1. Zn₃SSe₂ (space group I4̄m2, #119), (001) biaxial strain, ε = +0.8%: DFT (r2SCAN) strain component in the direction normal to (001) -0.965 %
2. SnGe₈C₃ (space group Pmm2, #25): DFT (PBEsol) formation energy 0.7 eV/atom
3. Ga₃Hg₃Sb₂AsTe₃ (space group Cm, #8): DFT (r2SCAN) N(E) within ~0.4 eV of EF 0.055 states/eV per atom, mixing enthalpy with respect to R3m HgGaSbTe and R3m HgGaAsTe -1.343 meV/atom
4. Cu2SiSe3 (space group Cmc21): DFT (r2SCAN) cell volume per atom 21 A^3/atom